First-principles data

- Ca4NSb2 (space group I4/mmm, No. 139): r2SCAN+rVV10 mean Ca Bader volume 14.4 Å³, mean Sb Bader volume 52.1 Å³, mean N Bader volume 18.7 Å³
- Pb2InTaO6 (space group C2/m): r²SCAN mean Pb Bader volume 19.8 Å³, mean In Bader volume 11.1 Å³, mean Ta Bader volume 8.9 Å³, mean O Bader volume 12.9 Å³
- CeGeMn (space group P4/nmm, No. 129): r²SCAN mean Ce Bader volume 24.8 Å³, mean Mn Bader volume 14.6 Å³, mean Ge Bader volume 26.2 Å³
- CeLiO2 (space group P21/c, No. 14): r2SCAN+U mean Li Bader volume 3.1 Å³, mean Ce Bader volume 17.6 Å³, mean O Bader volume 15.1 Å³
- HfIr2Sb2Zr (space group Pm, No. 6): r²SCAN mean Hf Bader volume 14.3 Å³, mean Zr Bader volume 14.3 Å³, mean Ir Bader volume 24.9 Å³, mean Sb Bader volume 23.7 Å³
- Ga2Pd2ScSn (space group P-3m1, No. 164): r²SCAN mean Sc Bader volume 10.8 Å³, mean Pd Bader volume 20.5 Å³, mean Ga Bader volume 15.8 Å³, mean Sn Bader volume 21.6 Å³
- PtRh5Se8 (space group F-43m): r²SCAN mean Pt Bader volume 24.4 Å³, mean Rh Bader volume 16.5 Å³, mean Se Bader volume 21.2 Å³
- Au5CuGa2 (space group Pbam, No. 55): r²SCAN mean Cu Bader volume 12.0 Å³, mean Au Bader volume 19.5 Å³, mean Ga Bader volume 12.9 Å³
- FeNi3 (space group C2/m): r²SCAN mean Fe Bader volume 10.4 Å³, mean Ni Bader volume 11.0 Å³
- Al2Ni4Sr3 (space group C2/m, No. 12): r²SCAN mean Sr Bader volume 20.8 Å³, mean Ni Bader volume 25.1 Å³, mean Al Bader volume 15.0 Å³
- Cl2O8Se3Sr3 (space group Pnma, No. 62): r²SCAN mean Sr Bader volume 17.2 Å³, mean Se Bader volume 15.7 Å³, mean Cl Bader volume 31.6 Å³, mean O Bader volume 14.8 Å³
- Cl6Cs2KSb (space group P21/c, No. 14): r2SCAN+rVV10 mean Cs Bader volume 40.3 Å³, mean K Bader volume 19.9 Å³, mean Sb Bader volume 18.2 Å³, mean Cl Bader volume 36.2 Å³
- Hf2NiZnN (space group P4/nmm): r²SCAN mean Hf Bader volume 13.2 Å³, mean Ni Bader volume 16.5 Å³, mean Zn Bader volume 12.7 Å³, mean N Bader volume 13.3 Å³
- At3PZn3 (space group Pm, No. 6): r2SCAN+rVV10 mean Zn Bader volume 16.8 Å³, mean P Bader volume 28.3 Å³, mean At Bader volume 46.1 Å³
- CuF6Sr (space group R-3m, No. 166): r²SCAN mean Sr Bader volume 15.9 Å³, mean Cu Bader volume 6.4 Å³, mean F Bader volume 12.6 Å³
- CuS3Sr2 (space group Immm, No. 71): r²SCAN mean Sr Bader volume 18.7 Å³, mean Cu Bader volume 15.5 Å³, mean S Bader volume 29.6 Å³